Computed values

* am-InGaZnO4, O atom (bonded to 1 In, 1 Ga and 2 Zn; 3.40 Å from the defect) at an O vacancy (charge +2; the missing O was bonded to 3 In; nearest metals In at 2.1 Å, In at 2.2 Å, In at 2.2 Å, Zn at 3.0 Å and In at 3.2 Å): r2SCAN (remark: such values missed their lab check; a learned potential made the glass) ¹⁷O NMR quadrupolar coupling parameter C_Q 2.39 MHz, electric-field-gradient (EFG) asymmetry η 0.43